Q: What does G0W0@ωB97X-D3(BJ)//ωB97X-D3(BJ) give for gaseous S(NEt2)2 (name: bis(diethylamido)sulfur) (remark: not checked against measurements)?
A: The binding energy of occupied level 18, counted from the highest, with levels of like energy grouped is 20.1 eV, the binding energy of occupied level 19, counted from the highest, with levels of like energy grouped is 20.9 eV, the binding energy of occupied level 20, counted from the highest, with levels of like energy grouped is 21.5 eV, the binding energy of occupied level 21, counted from the highest, with levels of like energy grouped is 23.0 eV, the binding energy of occupied level 22, counted from the highest, with levels of like energy grouped is 23.9 eV and the binding energy of occupied level 23, counted from the highest, with levels of like energy grouped is 24.3 eV.